First-principles data

* amorphous-phase InGaZnO4, In atom (bonded to 5 O; 3.59 Å from the defect) at interstitial H (charge -1; as H on metal; nearest metals Zn at 1.7 Å, In at 1.9 Å, Zn at 2.6 Å, Zn at 3.4 Å and Ga at 3.4 Å): r2SCAN (remark: such values missed their lab check, which had only other elements; a learned potential made the glass; usually not the lowest form at this charge) ¹¹⁵In NQCC (C_Q) 117 MHz, asymmetry ηQ of the quadrupole coupling tensor 0.55